Calculated properties

* Σ49 (9-14)[11-2] symmetric tilt grain boundary in bcc Mo: RPBE (remark: not checked against measurements) work of separation 3.77 J/m²
* Σ51 (117)[1-10] symmetric tilt grain boundary in fluorite CoSi2: r²SCAN (remark: not checked against measurements; may include another fault beside the boundary; a lower structure may exist; may depend on the cell's size) work of separation 3.58 J/m²
* (40-41) symmetric tilt boundary about the [1-210] axis in hexagonal close-packed Ru: PBEsol (remark: not checked against measurements) work of separation 5.24 J/m²
* Σ3 (110) twist grain boundary in fcc Cu: RPBE (remark: not checked against measurements; a lower structure may exist; the cut leaves faces that lie above the crystal's plain ones) work of separation 2.16 J/m²
* the Σ3 (77-5)/(-1 -1 11)[1-10] asymmetric tilt grain boundary in fcc Ag: PBEsol (remark: not checked against measurements; may depend on the cell's size) work of separation 1.80 J/m²
* the Σ17 (410)[001] symmetric tilt grain boundary in fcc Al: PBEsol (remark: not checked against measurements) work of separation 1.80 J/m²
* Σ29(423)[11-2] STGB in a bicrystal of fcc Rh: RPBE (remark: not checked against measurements) work of separation 2.95 J/m²
* symmetric Σ33 [1-10] (225) tilt GB of fcc-Ir: RPBE (remark: not checked against measurements) work of separation 4.04 J/m²
* Σ = 19 (116) symmetrical tilt boundary about the [1-10] axis in b.c.c. W: r²SCAN (remark: not checked against measurements) work of separation 5.56 J/m²
* Σ9 (221)[1-10] symmetric tilt grain boundary in CsCl-type RuAl: r²SCAN (remark: not checked against measurements) work of separation 3.98 J/m²
* C54 TiSi2(001)/C/C54 TiSi2(001) stack with an interfacial C coverage of 11.9 atoms/nm², written from lowest layer to highest, close-packed rows running in the same direction, cell with a shortest and c longest: RPBE (remark: the same calculation in r2SCAN missed its lab check; an idealized interface; the parted faces rebuild; a lower structure may exist) work of separation (at the weakest cut) 2.03 J/m²
* Σ3 (11-1)/(-1-15)[1-10] asymmetric tilt grain boundary in L12 Al3Sc: PBEsol (remark: not checked against measurements) work of separation 2.19 J/m²
* HfN (B1) Σ3(110)/(114)[1-10] ATGB: RPBE (remark: not checked against measurements; a lower structure may exist; the cut leaves faces that lie above the crystal's plain ones) work of separation 3.37 J/m²
* Σ51 (117)[1-10] symmetric tilt grain boundary in CsCl-type NiAl: r²SCAN (remark: not checked against measurements) work of separation 3.89 J/m²
* twin boundary on the (413) plane of β-Sn: PBEsol (remark: not checked against measurements; a lower structure may exist; the work of separation may be too high; may depend on the cell's size) work of separation 0.94 J/m²
* fcc Au Σ3 (771)/(113) [1-10] asymmetric tilt grain boundary: RPBE (remark: not checked against measurements) work of separation 1.09 J/m²
* the Σ33 (118)[1-10] symmetric tilt grain boundary in bcc Ta: r²SCAN (remark: not checked against measurements) work of separation 4.47 J/m²
* symmetric Σ57 (774) tilt boundary about [1-10] in bcc-Nb: RPBE (remark: not checked against measurements; the work of separation may be too high) work of separation 3.17 J/m²
* layer of oxygen (7.1 atoms/nm²) sandwiched between two (110) surfaces of C11b-type MoSi2, sequence from the lowest layer up, close-packed atomic rows parallel to each other: RPBE (remark: the same calculation in r2SCAN missed its lab check; an idealized interface; a lower structure may exist) work of separation (at the weakest cut) 1.65 J/m²
* (31-43) twin boundary in hcp Os: r²SCAN (remark: not checked against measurements) work of separation 5.50 J/m²